With r2SCAN, we obtain for Cs<sub>2</sub>H<sub>6</sub>Ti (space group #155) a formation energy of -0.17 eV/atom.
Calculations on Bi<sub>2</sub>Se<sub>4</sub>Sn (space group #12) with r²SCAN+rVV10 yield a formation energy of -0.43 eV/atom.
Calculations on B<sub>2</sub>ReRu (space group #44) with r2SCAN yield a formation energy of -0.30 eV/atom.
With r²SCAN+rVV10, we obtain for O<sub>4</sub>SbTa (space group #15) a formation energy of -2.35 eV/atom.
With r2SCAN, we obtain for Ag<sub>2</sub>S (silver sulfide) (space group #19) a formation energy of -0.10 eV/atom. When Ag2S (P21/c) is measured, the formation enthalpy is -7.6 kcal/mol (298 K).
Calculations on AuNaTe<sub>2</sub> (space group #12) with r²SCAN+rVV10 yield a formation energy of -0.45 eV/atom.
With r²SCAN+rVV10, we obtain for Ba<sub>5</sub>I<sub>6</sub>Te<sub>4</sub> (space group #85) a formation energy of -1.80 eV/atom.
Calculations on B<sub>2</sub>K<sub>2</sub>O<sub>7</sub>P<sub>2</sub> (space group #164) with r²SCAN+rVV10 yield a formation energy of -2.25 eV/atom.
With r²SCAN+rVV10, we obtain for CaCuSbAs (space group P4/nmm) a formation energy of -0.63 eV/atom.
Calculations on BaIr2Si (space group P4mm) with r2SCAN yield a formation energy of -0.28 eV/atom.
Calculations on Y2In (space group P63/mmc) with r2SCAN yield a formation energy of -0.49 eV/atom.
With r²SCAN+rVV10, we obtain for Cs2PbBi2Te5 (space group R3m) a formation energy of -0.69 eV/atom.
Calculations on Nd2Ti2O7 (space group I4/mmm) with r2SCAN yield a formation energy of -3.53 eV/atom.
With PBE, we obtain for Li2CaGe2 (space group I4/mmm) a formation energy of -0.46 eV/atom.
With r2SCAN, we obtain for Pb<sub>2</sub>Pd (space group #140) a formation energy of -0.22 eV/atom.
Calculations on BaTe2O5 (space group P212121) with r2SCAN yield a formation energy of -1.68 eV/atom.
With optB88-vdW, we obtain for In<sub>2</sub>Pb<sub>2</sub>Te<sub>3</sub> (space group #166) a formation energy of -0.34 eV/atom.
With r2SCAN, we obtain for Ir<sub>6</sub>Sb<sub>4</sub>Sr (space group #187) a formation energy of -0.20 eV/atom.
With r²SCAN+rVV10, we obtain for Cs3Rb(O2)2 (space group Pmm2) a formation energy of -1.21 eV/atom.
With r²SCAN+rVV10, we obtain for CF<sub>2</sub>Nb<sub>2</sub>Pb (space group #164) a formation energy of -1.53 eV/atom.
Calculations on AgAl<sub>7</sub>Cd (space group #164) with PBEsol yield a formation energy of 0.01 eV/atom.
Calculations on O<sub>12</sub>P<sub>4</sub>PbTl<sub>2</sub> (space group #82) with r2SCAN yield a formation energy of -2.09 eV/atom.
With HSE06+D3, we obtain for BiInSe<sub>3</sub> (space group #160) a formation energy of -0.48 eV/atom.
Calculations on YInSe2 (space group R-3m) with r²SCAN+rVV10 yield a formation energy of -1.50 eV/atom.
Calculations on Ir<sub>5</sub>PtSnTa (space group #123) with r2SCAN yield a formation energy of -0.48 eV/atom.
Calculations on LiNaO<sub>4</sub>Sc<sub>2</sub> (space group #166) with r2SCAN yield a formation energy of -3.16 eV/atom.
Calculations on RbGaCl<sub>4</sub> (rubidium tetrachlorogallate) (space group #62) with r²SCAN+rVV10 yield a formation energy of -1.81 eV/atom.
With r2SCAN, we obtain for Ti2TcRu (space group P4/mmm) a formation energy of -0.69 eV/atom.
With r2SCAN, we obtain for PdY (space group #221) a formation energy of -0.89 eV/atom. When PdY (phase not stated) is measured, the formation enthalpy is -0.984 eV/atom (298 K, high temperature calorimetry).
With r²SCAN+rVV10, we obtain for Pb<sub>2</sub>Pd<sub>3</sub>S<sub>2</sub> (space group #166) a formation energy of -0.48 eV/atom.
With r2SCAN, we obtain for NbP<sub>2</sub> (niobium diphosphide) (space group #12) a formation energy of -0.77 eV/atom.
Calculations on GeHf<sub>2</sub>O<sub>6</sub> (space group #44) with r2SCAN yield a formation energy of -2.97 eV/atom.